Calculated properties

CoSi2 in I4/mcm, pressure: 4.5 GPa by GFN1-xTB (tight binding) → lowest zone-center optical phonon frequency (negative if imaginary) 86.45 1/cm